First-principles data

Crystal & Space group & Case & Method & Remark & Result \\
\hline
Bi2SSeTe & - & sheet & PBE+D3 & doubtful & IP 6.1 eV \\
In3Cu5O4 & C2/m & at 10 GPa & GGA-PBEsol & - & electronic DOS in a window of about ±0.4 eV centered on the Fermi energy 0.221 states/eV per atom \\
B2 AlCo & Pm$\bar{3}$m & - & GGA-PBEsol & doubtful & mean Fermi velocity ⟨v$_{F}$⟩ 2.956 10⁵ m/s \\
rhombohedral Ni$_{3}$Se$_{2}$ & - & -1.5% equibiaxial strain in (0001) & GGA-PBEsol & - & lowest optical phonon frequency at Γ (imaginary shown as negative) 159.3 cm^-1 \\